DFT results

At the r2SCAN level, CoSi2V5 in P-4m2 shows a shear modulus of 124 GPa and a Young's modulus of 312 GPa.
According to r2SCAN+rVV10 with HSE06 band edges, cubic NaBr(100)/cubic ZrOS(100) has a valence offset (film less substrate) of -1.46 eV and a conduction offset (film less substrate) of 0.395 eV.
At the r2SCAN level, Co3SbSi5 in P-3m1 shows a volume of 14.3 Å³/atom.
At the r2SCAN level, Al3Hf6Sc2Y in P4/mmm shows a largest atomic moment of 0.28 μB, a magnetisation of 0.00 T, a size of the spin polarisation at Fermi level of 0.00 % and a lead of parallel spins over the best other order of -6 meV per magnetic atom.
At the r2SCAN+rVV10 level, antifluorite K2Te(110) with an orthorhombic Co2Si(101) overlayer, coincidence cell 2 shows a shortest distance across of 2.46 Å and an interface dipole of 2.96 eV.
According to r2SCAN, O4Pd2Y in I41/a has a density of 7.35 g/cm³, an energy above competing phases of -20 meV/atom, a cohesive energy of 5.19 eV/atom and a states at Fermi level of 0.34 per eV per atom.
At the r2SCAN+rVV10 level, cubic Cu3NbSe4(110) with a tetragonal BiOCl(001) overlayer, coincidence cell 2 shows a work of separation of 0.358 J/m², a shortest distance across of 2.27 Å and an interface dipole of -0.479 eV.
At the r2SCAN+rVV10 level, tetragonal Sr3Ti2O7(001) with a fcc Pt(100) overlayer, coincidence cell 2 shows a shortest distance across of 2.10 Å and an interface dipole of 3.52 eV.